Calculated properties

Formula, Symmetry, System, Functional, Remark, Result
HfCoAl, P31m, "Ga replacing Co (9-fold site), 1 out of 9", GGA-PBEsol, -, ΔE_sub 0.0 eV
SnSb2Te4, R-3m, "Mn replacing Sn, 1 out of 4", optB88-vdW, doubtful: it includes the strain energy of another functional's geometry, ΔE_sub 0.7 eV
chalcopyrite CuGaSe2, -, "Mo replacing Ga, dopant: Mo, 25%", AM05, -, net magnetic moment of the simulation cell (spin only) 0.928 μB; largest single-site spin moment (m_max) 0.732 μB
TiAl, Pmma, -, GGA-PBEsol, -, average DOS within approximately ±0.4 eV of the Fermi level 0.983 states/eV per atom
TaRhCu2Ni2, Imm2, -, r²SCAN, -, mean Cu–neighbor distance (6 nearest neighbors) 2.346 Å
SnBiSe3, P21/m, "(010) facet, 8.1 Å thick film", TM, -, ionisation energy 5.0 eV
wurtz-stannite MgCu2SiS4, -, "As replacing Si, 1 out of 4", MACE-MPA-0 (machine-learned potential), -, ΔE_sub 2.2 eV
ordered GaP0.5Sb0.5, I-42d, "(110) facet, 16.3 Å thick film", r2SCAN+D3(BJ), -, theoretical smallest direct gap 1.386 eV
Sr2ZnAl3, Cm, "Ba replacing Sr (site 2 of 2), 1 out of 8", WC, -, average DOS within approximately ±0.4 eV of the Fermi level 0.465 states/eV per atom
NiVO4, C2/m, -, HSE, doubtful, theoretical band gap 0.4 eV
Fe8Al2Si, C2/m, "(001) facet, 5.3 Å thick film", HSE, -, average DOS within approximately ±0.2 eV of the Fermi level 0.271 states/eV per atom; spin polarisation in the vicinity of the Fermi level 26.78 %; largest single-site spin moment (m_max) 3.199 μB
Pd5SnSe, P4/mmm, "Mn replacing Sn, 1 out of 4", r²SCAN, -, ΔE_sub 0.0 eV
ScGaAlN3, P3m1, "Ti replacing Sc, 1 out of 4", r²SCAN, -, length of lattice vector a 3.005 Å; cell parameter along the c axis 7.345 Å; mean dopant-site bond length (CN = 6) 2.149 Å; per-atom volume change ΔV/V0 -1.469 %
HfTi2TaN4, P3m1, -, r²SCAN, -, length of lattice vector a 2.995 Å; cell parameter along the c axis 21.24 Å
Ta8Sn, I4/mmm, "(110) facet, 6.9 Å thick film", GGA-PBEsol, -, specific surface energy 3.1 J/m²
V2MoGe6, C222, "(001) facet, 19.7 Å thick film", HSE12s, -, net magnetization 0.4 μB per atom
V4Rh5, I4/mmm, "(100) facet, 8.0 Å thick film", HSE, -, theoretical band gap 0.0 eV
AgAlO2, Pna21, "Y replacing Ag, 1 out of 8", GGA-PBEsol, -, theoretical HOMO-LUMO energy gap ΔEHL 0.646 eV
NbTi2C3, P-3m1, "(10-10) facet, 5.3 Å thick film", GGA-PBEsol, -, average DOS within approximately ±0.2 eV of the Fermi level 0.353 states/eV per atom
BaCaZnIn, F-43m, "Na replacing Ca, 1 out of 8", r²SCAN, doubtful, ΔE_sub 0.9 eV
MgZn4S4Te, R3m, -, HSE, -, theoretical smallest direct gap 1.278 eV
ZrMnP, Pnma, "(010) facet, 5.4 Å thick film", r²SCAN, -, net magnetization 1.1 μB per atom
Sc2CoAl8, P4/mmm, "Ti substituting for Sc, 1 in 8", N12, -, average DOS within approximately ±0.4 eV of the Fermi level 0.349 states/eV per atom
CaMnF6, C2/m, -, HSEsol, -, net magnetization 0.4 μB per atom
Cd4ZnS5, R3m, "(11-20) surface, 4.0 Å film", LDA, -, EA 3.9 eV
zincblende MgSe, F-43m, "Sb replacing Mg, 1 out of 27", r²SCAN, -, ΔE_sub 5.0 eV
WRh3, P63/mmc, "(10-10) facet, 14.1 Å thick film", TM, -, work function 4.9 eV
ordered NpAs0.75P0.25, Im-3m, -, HSE, -, average DOS within approximately ±0.4 eV of the Fermi level 0.607 states/eV per atom; spin polarisation in the vicinity of the Fermi level 81.75 %; largest single-site spin moment (m_max) 3.647 μB
Ag3Te, P63/mmc, "(0001) facet, 4.7 Å thick film", mBEEF, -, EA 4.1 eV
In3AlO6, P-6m2, "(11-20) surface, 6.8 Å film", r²SCAN, -, theoretical band gap 1.6 eV
Mg5Sc3, Cmmm, "Ta substituting for Sc (14-fold site), 1 in 12", r2SCAN+rVV10, doubtful: it includes the strain energy of another functional's geometry, ΔE_sub 1.8 eV
WTiO4, P21, "(001) facet, 15.2 Å thick film", r²SCAN, -, ionisation energy 6.1 eV